DFT (r2SCAN) predicts that K2AgSbBr6 (Fm-3m) has a lattice parameter a of 11.13 Å, a crystal density of 3.793 g/cm³ and a mean nearest-neighbor separation of 3.011 Å.

DFT (PBEsol) predicts that epsilon-SnAg3 (under biaxial strain of +1.6% in the (001) plane) has a lattice parameter a of 4.864 Å, a unit-cell edge length b of 6.025 Å, a c-axis lattice parameter of 5.038 Å, a crystal density of 9.950 g/cm³, a mean nearest-neighbor separation of 2.900 Å and a minimum distance from Ag to its nearest neighbors of 2.896 Å. In experiments on SnAg3 (Pmmn), a = 2.99, c = 4.81 Å (on the paper's own axes). In experiments on unstrained SnAg3 (Cu3Ti type (oP8), Pmmn), the density is 9.93 g/cm³.